Relaxed structures from a DFT study of Ni on Ga's site at the P core of the perfect 60° dislocation in GaP (F-43m)

They can include metastable forms and reference structures, such as a clean host or a free molecule. Learned potentials proposed many of the starting structures, and made any amorphous part.

The defect in the dipole's cell (Ga287NiP288, charge +2, net moment 1.1 μB), relaxed in r2SCAN:
576
Lattice="18.2202 -18.9769 -0.8794 21.7806 18.9769 0.4988 0 0 15.4207" pbc="T T T"
P 23.849 -0.413 -0.211
P 22.122 -3.561 0.012
Ga 17.63 -2.762 -0.007
Ga 24.34 -2.756 0.016
P 20.069 -6.717 0.146
Ga 22.288 -5.93 0.132
P 15.474 -3.594 0.072
Ga 11.214 -2.918 0.107
P 19.848 -16.205 0.189
Ga 15.502 -15.42 0.24
Ga 22.131 -15.4 0.194
P 22.295 -13.031 0.22
Ga 24.567 -12.267 0.246
Ga 17.866 -12.247 0.241
P 17.909 -9.884 0.242
P 24.621 -9.874 0.222
Ga 20.125 -9.084 0.204
P 26.881 -6.648 0.199
Ga 15.647 -5.945 0.196
P 29.168 -3.294 0.182
P 15.653 -13.061 0.298
Ga 26.877 -9.071 0.265
Ga 29.135 -5.758 0.262
Ga 13.536 -9.139 0.353
P 13.49 -6.811 0.352
P 11.333 -9.896 0.476
Ga 31.623 -2.636 0.471
Ga 9.133 -6.07 0.562
P 38.897 -0.418 0.632
P 6.909 -6.748 0.675
P 9.123 -3.742 0.659
P 32.249 -0.312 0.703
Ga 34.56 0.424 0.663
Ga 4.994 -2.74 0.83
P 35.061 2.759 0.801
Ga 33.12 6.767 0.918
P 5.588 -0.418 1.005
Ga 1.173 0.427 1.01
Ga 30.906 3.811 0.962
P 30.896 6.108 1.019
Ga 7.939 0.358 1.074
P 8.496 2.67 1.11
P 28.748 3.007 1.121
Ga 28.682 9.903 1.113
Ga 10.939 3.337 1.246
P 10.883 5.782 1.228
Ga 26.503 6.817 1.197
P 13.134 9.084 1.243
P 26.474 9.147 1.211
P 24.341 5.957 1.311
Ga 13.13 6.66 1.296
P 19.873 9.078 1.334
Ga 15.389 9.875 1.31
Ga 22.089 9.885 1.306
P 22.15 12.249 1.332
P 15.453 12.268 1.313
Ga 24.365 13.069 1.29
P 15.613 2.719 1.435
Ga 24.466 3.605 1.373
P 17.689 5.909 1.371
Ga 19.908 6.71 1.363
Ga 17.723 13.034 1.352
P 17.921 15.405 1.41
P 24.545 15.43 1.367
Ga 20.206 16.214 1.416
P 13.811 -0.503 1.46
P 22.316 2.755 1.465
Ga 17.831 3.537 1.456
Ga 15.979 0.361 1.615
P 20.529 -0.417 1.702
P 27.158 -0.339 1.713
Ga 22.7 0.409 1.679
P 18.759 -3.566 1.942
Ga 20.95 -2.765 1.911
P 25.575 -3.511 1.987
Ga 14.357 -2.769 1.971
Ga 27.831 -2.656 2.039
Ga 29.071 0.869 1.959
Ga 18.783 -15.402 2.124
Ga 21.192 -12.239 2.148
P 21.244 -9.868 2.135
Ga 23.485 -9.085 2.139
P 16.75 -6.734 2.125
P 23.449 -6.703 2.076
Ga 18.942 -5.927 2.065
Ga 25.687 -5.895 2.103
P 12.223 -3.627 2.147
P 16.54 -16.233 2.156
P 18.953 -13.038 2.163
Ga 14.6 -12.247 2.237
P 27.999 -9.917 2.21
Ga 16.814 -9.089 2.172
P 30.268 -6.617 2.219
Ga 12.364 -5.976 2.246
P 14.622 -9.907 2.265
Ga 10.229 -9.135 2.414
Ga 32.558 -5.886 2.355
P 32.717 -3.498 2.405
P 10.203 -6.818 2.467
Ga 35.064 -2.753 2.463
Ga 5.852 -5.96 2.631
P 35.577 -0.416 2.58
Ga 37.864 0.401 2.568
P 5.953 -3.62 2.728
Ga 8.159 -2.939 2.667
Ga 31.362 0.692 2.671
Ga 34.099 3.644 2.746
P 34.176 5.973 2.826
P 2.24 -0.395 2.917
Ga 4.54 0.418 2.943
P 31.898 2.964 2.86
P 8.802 -0.685 3.004
P 5.014 2.758 2.992
Ga 7.359 3.488 3.042
Ga 29.806 6.846 2.966
P 29.778 9.158 3.02
Ga 27.651 3.767 3.068
P 7.466 5.88 3.059
P 27.611 6.079 3.108
Ga 9.752 6.629 3.138
P 12.182 2.625 3.23
P 14.306 5.893 3.249
Ga 23.229 6.74 3.241
P 16.521 9.082 3.247
P 23.188 9.096 3.225
Ga 12.011 9.924 3.151
Ga 25.382 9.916 3.154
P 25.422 12.259 3.199
Ga 12.671 0.266 3.347
P 25.572 2.808 3.306
Ga 14.418 3.506 3.324
P 21.037 5.923 3.295
Ga 16.544 6.7 3.286
Ga 18.76 9.87 3.262
P 18.828 12.242 3.276
Ga 21.068 13.044 3.269
P 21.271 15.409 3.332
Ga 23.518 16.244 3.31
P 18.997 2.75 3.407
Ga 21.187 3.562 3.377
P 17.179 -0.421 3.589
P 23.849 -0.411 3.646
Ga 19.36 0.397 3.586
Ga 25.982 0.482 3.596
Ga 17.613 -2.759 3.842
P 15.455 -3.596 3.913
P 22.121 -3.559 3.867
Ga 24.34 -2.754 3.871
P 19.856 -16.207 4.041
Ga 22.141 -15.408 4.044
P 20.069 -6.715 4.001
Ga 15.636 -5.944 4.046
Ga 22.288 -5.927 3.987
P 29.167 -3.295 4.037
Ga 15.501 -15.42 4.092
P 15.654 -13.062 4.149
P 22.3 -13.037 4.074
Ga 24.572 -12.276 4.101
Ga 17.866 -12.244 4.094
P 17.908 -9.881 4.095
P 24.624 -9.88 4.077
Ga 20.124 -9.082 4.058
Ga 26.879 -9.075 4.12
P 26.882 -6.651 4.054
Ga 29.135 -5.76 4.117
P 10.705 -0.652 4.12
Ga 13.521 -9.103 4.185
P 13.46 -6.765 4.164
Ga 11.2 -2.925 4.163
P 11.326 -9.88 4.321
Ga 31.622 -2.636 4.325
Ga 9.107 -6.115 4.429
P 6.888 -6.776 4.537
P 38.911 -0.419 4.482
Ga 34.557 0.424 4.515
P 9.109 -3.824 4.55
P 32.247 -0.312 4.556
Ga 4.997 -2.743 4.687
P 35.06 2.759 4.654
Ga 30.906 3.816 4.815
Ga 33.119 6.779 4.767
P 5.552 -0.426 4.883
Ga 7.894 0.329 4.92
Ga 1.197 0.423 4.853
P 30.895 6.113 4.871
P 8.499 2.648 4.976
P 28.749 3.009 4.975
Ga 28.669 9.885 4.971
Ga 10.924 3.332 5.116
P 10.884 5.779 5.088
Ga 26.498 6.809 5.052
P 13.135 9.087 5.1
P 26.464 9.136 5.067
Ga 24.368 13.069 5.144
Ga 24.462 3.601 5.227
P 17.695 5.918 5.227
P 24.336 5.952 5.166
Ga 13.131 6.664 5.154
Ga 19.913 6.715 5.219
P 19.877 9.082 5.189
Ga 15.391 9.878 5.166
Ga 22.092 9.887 5.161
P 15.454 12.271 5.168
P 22.153 12.25 5.186
Ga 17.725 13.036 5.206
P 24.549 15.427 5.221
P 15.624 2.734 5.293
P 22.311 2.754 5.32
Ga 17.84 3.548 5.313
P 17.925 15.406 5.264
Ga 20.211 16.215 5.268
P 13.866 -0.495 5.412
Ga 16.022 0.38 5.483
Ga 22.689 0.407 5.533
P 20.515 -0.417 5.555
P 27.159 -0.338 5.568
P 18.751 -3.565 5.79
P 25.576 -3.51 5.841
Ga 14.356 -2.799 5.83
Ga 20.943 -2.764 5.762
Ga 29.072 0.871 5.815
P 23.449 -6.703 5.929
Ga 18.936 -5.926 5.917
Ga 27.832 -2.655 5.894
P 16.54 -16.234 6.006
Ga 18.782 -15.401 5.971
P 18.952 -13.037 6.014
Ga 21.191 -12.238 5.997
P 21.244 -9.867 5.987
Ga 16.81 -9.088 6.024
Ga 23.485 -9.084 5.991
P 16.742 -6.733 5.976
Ga 25.688 -5.895 5.957
Ga 14.597 -12.239 6.082
P 14.614 -9.896 6.097
P 27.999 -9.92 6.068
P 30.268 -6.617 6.075
Ga 12.376 -6.041 6.123
P 12.264 -3.723 6.074
Ga 32.557 -5.886 6.21
Ga 10.225 -9.155 6.275
P 10.201 -6.847 6.329
P 32.716 -3.497 6.258
Ga 35.062 -2.753 6.315
P 35.574 -0.416 6.429
Ga 37.86 0.401 6.411
Ga 5.846 -5.965 6.49
Ga 8.152 -2.957 6.527
Ga 31.364 0.692 6.525
P 5.943 -3.625 6.592
Ga 34.099 3.647 6.597
P 31.899 2.965 6.712
P 34.174 5.976 6.674
P 2.226 -0.396 6.782
Ga 4.521 0.417 6.808
Ga 29.803 6.837 6.822
P 8.79 -0.697 6.9
P 5.011 2.756 6.851
Ga 7.36 3.476 6.899
Ga 27.649 3.762 6.923
P 7.466 5.871 6.918
P 29.773 9.146 6.876
P 27.607 6.073 6.963
Ga 9.752 6.624 6.995
Ga 12.01 9.924 7.008
Ga 25.379 9.912 7.01
P 12.174 2.618 7.094
P 14.304 5.89 7.106
Ga 16.543 6.699 7.142
Ga 23.228 6.738 7.098
P 16.52 9.081 7.103
P 23.186 9.094 7.081
Ga 18.76 9.869 7.117
P 18.828 12.241 7.131
P 25.417 12.255 7.057
Ga 21.068 13.044 7.123
Ga 12.634 0.264 7.246
P 25.57 2.805 7.161
Ga 14.414 3.502 7.183
Ga 21.186 3.562 7.234
P 21.036 5.923 7.151
P 21.271 15.408 7.187
Ga 23.519 16.242 7.164
P 18.997 2.751 7.266
Ga 25.978 0.479 7.449
P 17.179 -0.421 7.462
P 23.844 -0.413 7.499
Ga 19.361 0.398 7.451
P 22.119 -3.56 7.718
Ga 17.622 -2.761 7.699
Ga 24.338 -2.755 7.724
Ga 22.286 -5.929 7.839
P 15.467 -3.596 7.778
P 19.845 -16.204 7.892
Ga 15.502 -15.42 7.943
Ga 22.128 -15.396 7.89
P 22.294 -13.028 7.925
Ga 17.865 -12.246 7.947
P 17.906 -9.883 7.947
P 24.621 -9.874 7.929
Ga 20.122 -9.084 7.911
P 20.066 -6.717 7.852
P 26.882 -6.649 7.909
Ga 15.639 -5.948 7.905
P 29.168 -3.295 7.892
P 15.651 -13.06 7.996
Ga 24.566 -12.268 7.95
Ga 13.533 -9.141 8.043
Ga 26.878 -9.073 7.974
P 13.481 -6.816 8.025
Ga 29.135 -5.759 7.972
Ga 11.197 -2.959 8.024
P 10.691 -0.69 8.022
P 11.33 -9.9 8.177
Ga 31.624 -2.636 8.18
Ga 9.104 -6.136 8.287
P 38.886 -0.418 8.332
P 6.884 -6.787 8.393
P 9.104 -3.844 8.411
P 32.251 -0.312 8.411
Ga 34.562 0.424 8.369
Ga 4.987 -2.746 8.544
P 35.06 2.76 8.507
Ga 33.119 6.764 8.623
Ga 1.156 0.429 8.697
Ga 30.906 3.809 8.67
P 30.894 6.105 8.726
P 5.534 -0.427 8.755
Ga 7.888 0.315 8.809
P 8.489 2.636 8.848
P 28.748 3.003 8.829
Ga 28.666 9.875 8.826
P 10.882 5.768 8.949
Ga 26.496 6.804 8.907
P 26.46 9.13 8.923
Ga 10.915 3.314 8.985
P 24.335 5.949 9.021
Ga 13.127 6.658 9.012
P 13.133 9.082 8.956
P 19.873 9.079 9.045
Ga 15.388 9.875 9.022
Ga 22.088 9.884 9.016
P 22.148 12.248 9.043
P 15.452 12.268 9.023
Ga 24.362 13.065 9
Ga 24.462 3.599 9.083
P 17.69 5.913 9.083
Ga 19.909 6.711 9.075
Ga 17.722 13.034 9.06
P 17.918 15.404 9.118
P 24.541 15.424 9.08
Ga 20.201 16.213 9.119
P 15.614 2.725 9.152
P 22.312 2.752 9.175
Ga 17.833 3.542 9.171
P 13.829 -0.504 9.328
P 20.518 -0.419 9.414
P 27.158 -0.34 9.421
Ga 16.001 0.369 9.354
Ga 22.691 0.406 9.389
P 18.761 -3.568 9.645
Ga 20.95 -2.765 9.618
P 25.574 -3.511 9.695
Ga 14.371 -2.805 9.699
Ga 27.83 -2.657 9.748
Ga 29.072 0.865 9.667
Ga 18.78 -15.402 9.829
P 21.241 -9.868 9.842
Ga 23.483 -9.084 9.845
P 16.748 -6.736 9.833
P 23.447 -6.703 9.783
Ga 18.941 -5.929 9.773
Ga 25.686 -5.895 9.811
P 16.537 -16.231 9.862
P 18.95 -13.038 9.87
Ga 14.602 -12.255 9.94
Ga 21.189 -12.238 9.854
P 27.997 -9.918 9.921
Ga 16.813 -9.092 9.88
P 30.268 -6.618 9.93
P 12.295 -3.782 9.896
P 14.623 -9.918 9.957
Ga 12.386 -6.098 9.969
Ga 10.227 -9.177 10.129
Ga 32.557 -5.887 10.066
P 32.716 -3.498 10.115
P 10.202 -6.872 10.182
Ga 35.063 -2.753 10.172
Ga 5.842 -5.976 10.343
P 35.575 -0.416 10.288
Ga 37.861 0.403 10.274
P 5.937 -3.633 10.447
Ga 8.152 -2.993 10.39
Ga 31.364 0.69 10.38
Ga 34.099 3.641 10.454
P 34.175 5.97 10.532
P 2.172 -0.393 10.622
Ga 4.434 0.441 10.624
P 31.898 2.963 10.569
P 4.988 2.766 10.696
Ga 7.336 3.499 10.746
Ga 29.802 6.827 10.677
P 29.771 9.135 10.73
Ga 27.649 3.757 10.778
P 7.456 5.887 10.767
P 27.606 6.067 10.817
Ga 9.746 6.628 10.848
P 8.754 -0.725 10.856
P 23.182 9.091 10.937
Ga 12.008 9.922 10.863
Ga 25.375 9.908 10.865
P 25.412 12.251 10.912
P 12.156 2.602 10.982
P 25.57 2.802 11.016
Ga 14.409 3.493 11.048
P 14.296 5.881 10.963
P 21.034 5.921 11.007
Ga 16.538 6.692 10.999
Ga 23.225 6.736 10.953
P 16.516 9.075 10.958
Ga 18.756 9.865 10.972
P 18.822 12.237 10.986
Ga 21.06 13.04 10.977
P 21.253 15.405 11.039
Ga 23.493 16.241 11.01
P 18.996 2.749 11.121
Ga 21.185 3.559 11.089
P 17.178 -0.425 11.323
Ga 12.757 0.296 11.26
Ga 19.36 0.397 11.307
Ga 25.981 0.477 11.304
P 23.848 -0.414 11.353
P 15.484 -3.598 11.635
P 22.121 -3.561 11.575
Ga 17.635 -2.762 11.554
Ga 24.34 -2.757 11.58
P 20.068 -6.718 11.71
Ga 22.287 -5.93 11.696
P 29.167 -3.295 11.747
P 19.845 -16.204 11.752
Ga 15.502 -15.421 11.804
Ga 22.127 -15.4 11.752
P 22.293 -13.03 11.783
Ga 24.565 -12.266 11.808
Ga 17.865 -12.247 11.805
P 17.907 -9.884 11.805
P 24.62 -9.873 11.785
Ga 20.123 -9.085 11.768
Ga 26.876 -9.071 11.828
P 26.88 -6.648 11.763
Ga 15.645 -5.953 11.763
Ga 29.135 -5.759 11.827
P 15.652 -13.062 11.86
Ga 13.539 -9.16 11.899
P 13.494 -6.837 11.88
Ga 11.242 -3.171 11.859
P 10.763 -0.866 11.875
P 11.331 -9.901 12.038
Ga 31.623 -2.636 12.035
Ga 9.102 -6.183 12.142
P 6.876 -6.803 12.246
P 38.893 -0.418 12.197
Ga 34.56 0.423 12.227
P 9.098 -3.892 12.265
P 32.249 -0.312 12.267
Ga 4.953 -2.748 12.378
P 35.06 2.759 12.365
Ga 30.906 3.809 12.527
Ga 33.119 6.762 12.482
P 5.417 -0.407 12.555
Ga 1.168 0.428 12.572
Ga 7.666 0.376 12.611
P 30.894 6.104 12.584
P 8.442 2.648 12.679
P 28.748 3.004 12.686
Ga 28.662 9.861 12.679
P 10.868 5.773 12.801
Ga 26.494 6.799 12.761
P 13.13 9.077 12.811
P 26.456 9.123 12.777
Ga 10.909 3.325 12.881
Ga 24.462 3.597 12.937
P 17.69 5.911 12.939
P 24.333 5.946 12.876
Ga 13.119 6.651 12.871
Ga 19.908 6.71 12.93
P 19.871 9.077 12.9
Ga 15.386 9.871 12.878
Ga 22.086 9.882 12.871
P 22.142 12.246 12.897
P 15.451 12.265 12.879
Ga 17.721 13.032 12.917
Ga 24.355 13.064 12.852
P 24.516 15.424 12.925
P 15.617 2.723 13.011
P 22.312 2.75 13.03
Ga 17.833 3.542 13.026
P 17.919 15.404 12.976
Ga 20.203 16.214 12.98
Ga 16.01 0.369 13.222
Ga 22.696 0.404 13.242
P 13.829 -0.451 13.309
P 20.525 -0.42 13.266
P 27.159 -0.34 13.277
P 18.762 -3.569 13.505
Ga 14.396 -2.768 13.541
Ga 20.951 -2.767 13.475
Ga 29.072 0.866 13.526
P 23.448 -6.703 13.64
Ga 18.943 -5.929 13.63
P 25.575 -3.511 13.551
Ga 27.831 -2.656 13.604
P 16.538 -16.232 13.721
Ga 18.781 -15.401 13.689
P 18.951 -13.037 13.728
Ga 21.19 -12.238 13.712
P 21.243 -9.868 13.699
Ga 16.813 -9.093 13.738
Ga 23.483 -9.084 13.703
P 16.75 -6.738 13.692
Ga 25.687 -5.895 13.668
P 12.365 -3.836 13.748
Ga 14.601 -12.249 13.802
P 14.62 -9.909 13.827
P 27.996 -9.912 13.776
P 30.267 -6.616 13.785
Ga 12.412 -6.144 13.836
Ga 32.557 -5.887 13.921
Ga 10.227 -9.172 13.992
P 10.213 -6.863 14.045
P 32.716 -3.498 13.97
Ga 35.063 -2.753 14.029
P 35.574 -0.416 14.145
Ga 37.86 0.402 14.134
Ga 5.83 -5.987 14.19
Ga 8.077 -2.994 14.19
P 10.724 -0.722 14.19
Ga 31.364 0.69 14.237
P 5.887 -3.647 14.281
Ga 34.1 3.642 14.312
P 31.899 2.963 14.426
P 34.176 5.971 14.391
P 8.575 -0.681 14.473
P 2.206 -0.394 14.498
Ga 4.487 0.434 14.531
Ga 29.802 6.832 14.535
P 4.995 2.767 14.562
Ga 7.337 3.5 14.601
Ga 27.649 3.761 14.634
P 7.458 5.888 14.626
P 29.773 9.142 14.588
P 27.607 6.072 14.673
Ga 9.746 6.636 14.702
Ga 12.009 9.925 14.717
Ga 25.374 9.904 14.72
P 12.134 2.489 14.801
P 14.285 5.852 14.815
Ga 23.227 6.735 14.808
P 16.512 9.066 14.813
P 23.182 9.089 14.792
Ga 18.753 9.86 14.827
P 18.822 12.235 14.842
P 25.404 12.246 14.765
Ga 21.062 13.04 14.835
P 25.571 2.804 14.871
Ga 14.362 3.439 14.896
Ga 21.189 3.56 14.944
P 21.035 5.921 14.862
Ga 16.527 6.677 14.852
P 21.262 15.406 14.899
Ga 23.506 16.242 14.878
P 19 2.748 14.975
Ni 12.543 0.243 15.059
P 17.202 -0.423 15.174
Ga 19.377 0.397 15.16
Ga 25.981 0.479 15.16
